DFT results

Q: What does SevenNet-l3i5 (machine-learned potential) give for lead hafnium tin oxide (Pb2HfSnO6) (space group P4/mmm) (at p = 8 GPa)?
A: The average volume per atom is 13.5 A^3/atom.

Task: estimate the SevenNet-l3i5 (machine-learned potential) result for thallium metaphosphate (space group P-421c).
Answer: average volume per atom 17.5 A^3/atom

Task: estimate the PET-MAD-S 1.6 (machine-learned potential) result for hafnium niobium selenide (Hf3NbSe8) (space group C2/m).
Answer: average volume per atom 24.7 A^3/atom

Task: estimate the PBEsol result for cubic perovskite cesium magnesium fluoride.
Answer: average volume per atom 14.6 A^3/atom